DFT results

* O<sub>3</sub> adsorbed on tetragonal SrTiO<sub>3</sub>(001) with a hydroxylated SrO termination carrying 3.3 OH shared between two Sr atoms and 3.3 lattice OH per square nanometre, coverage 0.83 per nm², intact: r²SCAN+rVV10 (remark: the gap nearly closes, so it's sensitive to the cell and method; the real surface's reconstruction is left out; the surface is metastable, as it has a lower form; at best metastable, as a reacted form is lower in r2SCAN+rVV10) minimum O-Sr distance between adsorbate O and surface Sr 2.65 Å, largest change in O-O bond length on adsorption 0.068 Å